When cubic intermetallic Mo$_{3}$Co [Pm$\bar{3}$n] is calculated with r2SCAN, the density is 9.94 g/cm³, the energy above competing phases is 109 meV/atom, the cohesive energy is 5.30 eV/atom and the states at Fermi level is 0.92 per eV per atom.
We ran r2SCAN+rVV10 on orthorhombic scandium aluminum niobium telluride (ScAlNb$_{2}$Te$_{6}$) [Imm2] and found that its density is 6.02 g/cm³, its energy above competing phases is 41 meV/atom and its cohesive energy is 4.40 eV/atom.
When CuSeS3 [P212121] is calculated with r2SCAN+rVV10, the density is 3.79 g/cm³, the energy above competing phases is 40 meV/atom, the cohesive energy is 3.30 eV/atom and the states at Fermi level is 0.28 per eV per atom.
We ran r2SCAN+rVV10 on Nb2Te5 [P2/m] and found that its density is 6.87 g/cm³, its energy above competing phases is 50 meV/atom, its cohesive energy is 4.16 eV/atom and its states at Fermi level is 0.52 per eV per atom.